Calculated properties

[r2SCAN+rVV10] In2MgS4 (space group No. 91): hole self-trapping energy = 0.07 eV, depth of the self-trapped hole's level = 0.42 eV
[r2SCAN+rVV10] chalcopyrite MgSiAs2 (remark: no self-trapped carrier was found): hole self-trapping energy = 0.00 eV